Within rev-vdW-DF2, a parallel bilayer of Bi2Se3 in AbCaB AbCaB stacking (site order: bottom to top, uppercase = anion) (remark: not checked against measurements; sensitive to the choice of valence shells) is found to have an energy relative to AbCaB CaBcA stacking of 40.81 meV per unit cell and an interlayer separation measured between the facing planes of atoms of 2.905 Å.